MgRh2 in Fd-3m, no. 227, Pb replacing Mg, 6.25% Pb doping; r2SCAN; DOS within ~0.4 eV of EF 0.940 states/eV per atom
La6ZnIn in I4/mmm, no. 139; r2SCAN; volume per atom 32.9 Å^3/atom
FePd3Cu in Cmcm, no. 63; LDA; computed band gap 0.00 eV
Ba3MgZn5Sb6 in P31m; PET-OMat-S (machine-learned potential); bulk modulus B0 39 GPa
L12 TiRh3, Y replacing Ti, 12.5% Y doping; r2SCAN; DOS within ~0.4 eV of EF 0.854 states/eV per atom
Fe2Ge3 in P-4c2, no. 116, neutral Ge vacancy (4-fold site), supercell size: 40 atoms; SOGGA; net μ_spin per cell 3.926 μB; maximum site-projected spin moment 1.656 μB
Y3Pt(001) surface in Pnma, no. 62, 6.4 Å thick film; r2SCAN; avg. NN distance rNN 2.735 Å; vertical distance between the film's topmost and bottommost nuclei 4.495 Å; shortest interatomic contact 2.710 Å
Ti5MoCu2(100) surface in I4/mmm, no. 139, 11.1 Å thick film; r2SCAN; avg. NN distance rNN 2.616 Å; vertical distance between the film's topmost and bottommost nuclei 9.123 Å; shortest interatomic contact 2.549 Å
Fe3Ni2Cu in C2, no. 5; r2SCAN; magnetic moment per atom 1.66 Bohr magnetons per atom
Co3PtPd2(100) surface in C2/m, no. 12, 10.9 Å thick film; PBEsol; work function 4.91 eV
LuScS2Br2, Se replacing Br (next to 2 Lu) in a sheet, on 1 of 12 sublattice sites; HSE06; lattice parameter a 3.867 Å; lattice parameter b 5.184 Å; thickness t measured between outermost atomic centres 6.044 Å; average distance from the dopant site to its 2 nearest neighbors 2.818 Å; areal strain based on area per atom 0.126 %
Ru3PtAl4(11-20) surface in R-3m, no. 166, 6.3 Å thick film; PBEsol+DMFT; largest persistent d-electron local moment in the paramagnet 0.192 μB; max. instantaneous d moment 1.435 μB; mass enhancement m*/m 1.187